## ScSbSeTe2 (Cm)
r2SCAN+rVV10 results
hole effective mass m$_h$* harmonically averaged over directions: 0.403 m_e

## La$_3$Si$_2$N$_3$O$_4$ (Immm)
DFT-PBE results
hole effective mass m$_h$* harmonically averaged over directions: 0.950 m_e

## MgSnS$_2$, 2D sheet, ε$_{xx}$ = +4%, other strain components zero, x ∥ shortest lattice vector
GLLB-SC results
hole effective mass m$_h$* harmonically averaged over directions: 1.423 m_e

## β-quartz SiO$_2$, pressurized to 10 GPa
TPSS results
remark: doubtful
hole effective mass m$_h$* harmonically averaged over directions: 2.268 m_e

## MgZrO$_3$ (P4mm)
optB88-vdW results
remark: doubtful
hole effective mass m$_h$* harmonically averaged over directions: 1.562 m_e

## MgTaNbO$_6$ (P-42$_1$m)
optB86b-vdW results
hole effective mass m$_h$* harmonically averaged over directions: 2.075 m_e

## Ag$_2$Mg$_2$CS (P4mm), in the unit cell of Na$_2$Mg$_2$CS
WC results
hole effective mass m$_h$* harmonically averaged over directions: 0.321 m_e

## GeSn$_2$N$_4$ (P2$_1$/m)
AM05 results
remark: doubtful
hole effective mass m$_h$* harmonically averaged over directions: 4.308 m_e

## Li$_4$NH (I4$_1$/a), -2% biaxial strain parallel to (100)
DFT-PBE results
hole effective mass m$_h$* harmonically averaged over directions: 2.275 m_e

## CdMgSTe (R3m)
TPSS results
hole effective mass m$_h$* harmonically averaged over directions: 0.288 m_e

## Ge$_3$N$_4$ (I-43d)
GLLB-SC results
remark: doubtful
hole effective mass m$_h$* harmonically averaged over directions: 1.726 m_e

## BeTeO$_4$ (I-4)
DFT-PBEsol results
remark: doubtful
hole effective mass m$_h$* harmonically averaged over directions: 2.385 m_e

## Hf$_3$Si$_3$N$_8$ (R3)
DFT-PBEsol results
remark: doubtful
hole effective mass m$_h$* harmonically averaged over directions: 1.504 m_e

## SnGePCl, 2D sheet, in-plane ε$_{xx}$ = ε$_{yy}$ = +1.5%
DFT-PBE results
remark: doubtful
hole effective mass m$_h$* harmonically averaged over directions: 0.330 m_e

## YAl$_5$N$_6$ (P3m1), +4.5% (11-20) biaxial strain, out-of-plane dimension fixed
DFT (LDA) results
hole effective mass m$_h$* harmonically averaged over directions: 1.077 m_e

## CdMn$_2$O$_4$ (I4$_1$/a)
DFT (r2SCAN) results
remark: not the ground state
hole effective mass m$_h$* harmonically averaged over directions: 1.771 m_e
maximum spin magnetic moment on a single atom: 3.748 μ_B